First-principles data

At the EAM (force field) level, Ag12CuAu in Cmmm (-0.5% uniaxial strain along [100]) shows a cell volume per atom of 17 Å³ per atom.
At the PET-MAD-S 1.6 (machine-learned potential) level, YHg2Al2 in I4/mmm shows a cell volume per atom of 21 Å³ per atom.
According to r2SCAN meta-GGA, AuCoY2O6 in R-3 has a cell volume per atom of 12 Å³ per atom.
At the r2SCAN meta-GGA level, CdV3N2 in P63/mmc shows a cell volume per atom of 11 Å³ per atom.